Simulation summary

tetragonal Ga2PtRh in P4/mmm, No. 123 by r2SCAN -> bandgap calculated with spin–orbit coupling (SOC) 0.00 eV
orthorhombic Ir2S2Sc7 in Imm2, No. 44 by r2SCAN -> bandgap calculated with spin–orbit coupling (SOC) 0.00 eV
orthorhombic SnTe3 in Cmcm, No. 63 by r2SCAN+rVV10 -> bandgap calculated with spin–orbit coupling (SOC) 0.00 eV
tetragonal Au4Ba2In3Zn in P-4m2, No. 115 by r2SCAN -> bandgap calculated with spin–orbit coupling (SOC) 0.00 eV
rhombohedral IrK4Rh3Se8 in R-3m, No. 166 by r2SCAN -> bandgap calculated with spin–orbit coupling (SOC) 0.91 eV
tetragonal Au3IrY4 in P4/mmm, No. 123 by r2SCAN -> bandgap calculated with spin–orbit coupling (SOC) 0.00 eV
tetragonal CuLa2Pt4Si3 in P-4m2, No. 115 by r2SCAN -> bandgap calculated with spin–orbit coupling (SOC) 0.00 eV
tetragonal Ag2AuMn in I-4m2, No. 119 by r2SCAN -> bandgap calculated with spin–orbit coupling (SOC) 0.00 eV
Ni6InTe2 in I4mm by r2SCAN -> bandgap calculated with spin–orbit coupling (SOC) 0.00 eV
monoclinic Ba2In3Sn2 in C2/m, No. 12 by r2SCAN -> bandgap calculated with spin–orbit coupling (SOC) 0.00 eV
monoclinic Ba3Bi3Pt in C2/m, No. 12 by HSE06 -> bandgap calculated with spin–orbit coupling (SOC) 0.00 eV
monoclinic SSi2Te3Y6 in C2/m, No. 12 by HSE06 -> bandgap calculated with spin–orbit coupling (SOC) 0.00 eV
monoclinic Ni2Te3Zr in P21/m, No. 11 by r2SCAN+rVV10 -> bandgap calculated with spin–orbit coupling (SOC) 0.00 eV
triclinic O18Pt7Sr2 in P-1, No. 2 by r2SCAN -> bandgap calculated with spin–orbit coupling (SOC) 0.00 eV
rhombohedral Ag4InS8Y3 in R-3m, No. 166 by HSE06 -> bandgap calculated with spin–orbit coupling (SOC) 0.65 eV
tetragonal Al9BaPt2 in I41/amd, No. 141 by r2SCAN -> bandgap calculated with spin–orbit coupling (SOC) 0.00 eV
orthorhombic AuBa4Se3 in Pmmm, No. 47 by r2SCAN+rVV10 -> bandgap calculated with spin–orbit coupling (SOC) 0.00 eV
TaV2Pt in Ama2 by r2SCAN -> bandgap calculated with spin–orbit coupling (SOC) 0.00 eV
ScHf5Co6 in Cmmm by r2SCAN -> bandgap calculated with spin–orbit coupling (SOC) 0.00 eV
Sc2Pt3Zn2 in C2/m by r2SCAN -> bandgap calculated with spin–orbit coupling (SOC) 0.00 eV
monoclinic Bi2La4SeSn in P2/m, No. 10 by r2SCAN+rVV10 -> bandgap calculated with spin–orbit coupling (SOC) 0.00 eV
tetragonal Pd9SbTi2 in P4/mmm, No. 123 by r2SCAN -> bandgap calculated with spin–orbit coupling (SOC) 0.00 eV
tetragonal Ga3MgPt in I4mm, No. 107 by r2SCAN -> bandgap calculated with spin–orbit coupling (SOC) 0.00 eV
tetragonal AuSe in I4/m, No. 87 by HSE06 -> bandgap calculated with spin–orbit coupling (SOC) 0.00 eV; vs experiment: AuSe (β, C2/m): band gap = 0.7 eV (bulk)